DFT results

SrPtIn6 (P4/mmm), (001) surface, ending in In over 2 In by r2SCAN meta-GGA => E_vac − EF 4.42 eV